First-principles data

formula	case	method	remark	result
a-Al2O3 surface covered with fluorine at 7.2 atoms/nm²	tetrakis(dimethylamido)hafnium adsorbed on a full inhibitor layer of aniline (bound by aniline → aniline*; 0.9 per nm²), 1.11 nm² cell	transition-state theory on rev-vdW-DF2//r2SCAN+rVV10	not checked against measurements; one patch of a glass that a learned potential made; the slab has a lower form; with estimated vibrations	Arrhenius E_des for intact molecular desorption at 250 °C 1.23 eV; log10 of the first-order rate constant for molecular desorption in s⁻¹ at 150 °C 7.0; log10 of the first-order rate constant for molecular desorption in s⁻¹ at 250 °C 9.9; log10 of the first-order rate constant for molecular desorption in s⁻¹ at 350 °C 11.8
amorphous HfO2 with 6.7 OH per nm²	diethylzinc adsorbed on a full inhibitor layer of butanethiol (bound by BuSH + OH* → C4H9S* + H2O; 3.3 per nm²), 1.19 nm² cell	transition-state theory on HSE06-D3(BJ)//r2SCAN+rVV10	not checked against measurements; one patch of a glass that a learned potential made; with estimated vibrations	Arrhenius E_des for intact molecular desorption at 250 °C 0.67 eV; log10 of the first-order rate constant for molecular desorption in s⁻¹ at 150 °C 10.4; log10 of the first-order rate constant for molecular desorption in s⁻¹ at 250 °C 11.9; log10 of the first-order rate constant for molecular desorption in s⁻¹ at 350 °C 12.9
β-Si3N4(0001) with 6.0 OH and 6.0 NH per nm², carrying the product of O-H* + Ru(acac)2(CO)2 → O-Ru(acac)(CO)2* + Hacac	H2 adsorbed, 1.50 nm² cell	transition-state theory on ωB97M-V//r2SCAN+rVV10	not checked against measurements; the precursor's own reaction is doubtful; the slab has a lower form	Arrhenius E_des for intact molecular desorption at 250 °C 0.28 eV; log10 of the first-order rate constant for molecular desorption in s⁻¹ at 150 °C 12.1; log10 of the first-order rate constant for molecular desorption in s⁻¹ at 250 °C 12.8
clean Cu(111)	HfCl4 adsorbed on a full inhibitor layer of 1,3-diisopropylimidazol-2-ylidene (bound by IiPr → IiPr*; 1.3 per nm²), 1.48 nm² cell	transition-state theory on optB88-vdW//r2SCAN+rVV10	not checked against measurements; it binds more strongly between the inhibitors; rates may be too high at low temperature; with estimated vibrations	Arrhenius E_des for intact molecular desorption at 250 °C 0.56 eV; log10 of the first-order rate constant for molecular desorption in s⁻¹ at 150 °C 9.7; log10 of the first-order rate constant for molecular desorption in s⁻¹ at 250 °C 11.0; log10 of the first-order rate constant for molecular desorption in s⁻¹ at 350 °C 11.9